First-principles data

Q: What does r²SCAN give for Al9 Nb3 Ti4 (P4/mmm)?
A: The bulk modulus B_0 is 131 GPa.

Task: estimate the r²SCAN result for CuAl2-type FeSn2(112) surface.
Answer: work function φ 4.22 eV